Si(100)-(2×1) with the dangling bond of each dimer atom saturated by H, band of the antisymmetric C-H stretch of CH3 bonded to N (the lower in wavenumber of 2 such; 5 modes per cell) at the reacting site after the step Si-H* + HfCp(NMe2)3 → Si-Hf(C5H5)(NMe2)2* + HNMe2, 1.2 nm² surface cell
functional: r²SCAN+rVV10
remark: not checked against measurements; the product may have lower forms
out-of-plane IR intensity per cell: 42 km/mol